Simulation summary

We ran PBEsol on In₃Si₂Bi₂ [C2/m] and found that its incompressibility is 40 GPa.
When IrIn2 [Fm-3m] is calculated with PET-OMAD-S (machine-learned potential), the incompressibility is 111 GPa.
When SrCdSi [I-4m2] is calculated with PET-MAD-S 1.6 (machine-learned potential), the incompressibility is 47 GPa.
We ran HSE06 on Sc₂Ru₃In [Cmmm] and found that its incompressibility is 165 GPa.
We ran PBEsol on LiRuO3 [P21/m] and found that its incompressibility is 62 GPa.
We ran PBEsol on Ca2AuCu [Fm-3m] and found that its incompressibility is 50 GPa.
When Cs₂Na₂OAt₂ [I4/mmm] is calculated with PBE0, the incompressibility is 11 GPa.
When BaSr₂CoSi₂O₈ [P-3m1] is calculated with MACE-MPA-0 (machine-learned potential), the incompressibility is 98 GPa.
We ran MACE-MPA-0 (machine-learned potential) on ZrSeH₂ [R3m] and found that its incompressibility is 84 GPa.
We ran SevenNet-l3i5 (machine-learned potential) on LiCu₂SbS₄ [I-42m] and found that its incompressibility is 51 GPa.
When YZrAs [P4/nmm] is calculated with PBEsol, the incompressibility is 101 GPa.
We ran PET-MAD-S 1.6 (machine-learned potential) on ordered V₃Mo₀.₅W₁.₅ [Amm2] and found that its incompressibility is 184 GPa.
When ordered Ta₂.₅Nb₀.₅Ru [I4/mmm] is calculated with PBEsol, the incompressibility is 240 GPa.
We ran PET-OMat-S (machine-learned potential) on Sc₂NbGaC [P4/mmm] and found that its incompressibility is 120 GPa.
We ran HSE06 on MoNi₃Zn₂ [P4/mmm] and found that its incompressibility is 182 GPa.
When HfPtSi [Pnma] is calculated with PBEsol, the incompressibility is 210 GPa.
When PtPdCo4 [F-43m] is calculated with PET-OMat-S (machine-learned potential), the incompressibility is 169 GPa.
When MgAl4As4Se [R3m] is calculated with PET-OMat-S (machine-learned potential), the incompressibility is 62 GPa.
We ran PET-OMAD-S (machine-learned potential) on PbB₂S₄ [I422] and found that its incompressibility is 52 GPa.
We ran PBEsol on Pd7Cd [Fm-3m] and found that its incompressibility is 186 GPa.
We ran PET-OMAD-S (machine-learned potential) on KNaCdSnS₄ [I-4] and found that its incompressibility is 27 GPa.
When Ti2NbGe6 [C222] is calculated with PBEsol, the incompressibility is 139 GPa.
When LaScIn₄ [P6/mmm] is calculated with PBEsol, the incompressibility is 64 GPa.
We ran SevenNet-l3i5 (machine-learned potential) on Tl₂PbGeBr₆ [R3] and found that its incompressibility is 6 GPa.